First-principles data

PBEsol on HSE06 geometries gives the W-vacancy pair (W_In–V_In) in bixbyite In2O3 [Ia-3] (charge +1, spin 1/2, on the In site with 6 O at a mean 2.18 Å and the In site with 6 O at a mean 2.19 Å, about C1 symmetry, nucleus: In with 6 O at 2.15 to 2.20 Å, 4.51 Å from the atom with the most spin) (remark: this charge is never the stable one; the isotropic part lacks core polarization) a Fermi contact hyperfine parameter a of ¹¹⁵In of -40.2 MHz and an anisotropic ¹¹⁵In hyperfine interaction constant b (A∥ = a + 2b) of 1.89 MHz.